Simulation summary

At the DFT-LDA level, a (110) slab of chalcopyrite-type CuInTe2 (t_film = 8.7 Å) shows an electron affinity of 4.09 eV.

According to PET-OMAD-S+D3(BJ) (machine-learned potential), 6R-PbI2 has a formation energy of -0.92 eV/atom. In experiments on PbI2 (P-3m1), the formation enthalpy is -175.48 kJ/mol (298 K).

According to r²SCANh, In5P3Sb2 (I-4m2) has a calculated band gap of 0.70 eV.

At the MS2 level, W replacing Zr (W_Zr) in monoclinic ordered Zr0.5Ti0.5H2 (C2/m) (1 in every 4 substituted) (remark: doubtful: it includes the strain energy of another functional's geometry) shows a substitution energy of 3.01 eV.

According to GGA-PBE, monoclinic PdNiSi2 (P21/m) has a volume of 13.7 Å³/atom.

According to GGA-PBEsol, rhombohedral ordered LiTa0.5Nb0.5O3 (R3) has a volume of 10.5 Å³/atom.

According to GGA-PBEsol, a neutral O vacancy (V_O) (site 2 of 2) in tetragonal ordered Sr0.5Ca0.5TiO3 (I-42m) (supercell of 40 atoms) (remark: doubtful: the moment doesn't fit the electron count, so bands are partly filled on this k-mesh) has a net spin moment of the cell of 0.632 μB and a largest spin moment on one atom of 0.048 μB.

According to MS2, a (100) slab of monoclinic ordered Zr0.5Ti0.5O2 (C2/m) (t_film = 12.1 Å) (remark: doubtful: it includes the strain energy of another functional's geometry) has a surface energy of 0.88 J/m2.

At the MACE-MPA-0 (machine-learned potential) level, a neutral Si vacancy (V_Si) (next to 2 Ir, 1 Mo, 2 Si and 4 Ti) in monoclinic Ti2MoIrSi4 (Pm) (32-atom simulation cell, with respect to the elemental phases) shows a formation energy of 0.85 eV.

At the GGA-PBEsol level, neutral Sb on the Al site (Sb_Al) (next to 1 As and 3 Sb) in monoclinic ordered Ga0.6Al0.4As0.2Sb0.8 (Cm) (supercell of 30 atoms) shows a density of states within about 0.4 eV of the Fermi level of 0.118 states/eV per atom.

According to GGA-PBE, a (001) slab of monoclinic HfSe2 (P21/c) (t_film = 13.2 Å) has an ionization potential of 5.42 eV.

According to DFT-LDA, a 2D sheet of alpha-SnO (P4/nmm) (layer count 1) has a cleavage energy of 0.50 J/m2.

At the DFT-LDA level, IrO2 (P42/mnm) shows a formation energy of -1.27 eV/atom. When it is measured, the formation enthalpy is -249.4 kJ/mol (tetragonal, 298 K).

According to GGA-PBEsol, a (100) slab of tetragonal AgCuIn4 (I422) (t_film = 13.5 Å) has a work function of 4.07 eV.

According to MS2, a thin (100)-oriented layer of TiSe (thickness ≈ 10 Å, S substituted for the outermost Se) has a work function of 4.73 eV.

According to GGA-PBEsol, otavite (CdCO3) has a static dielectric constant of 10.1.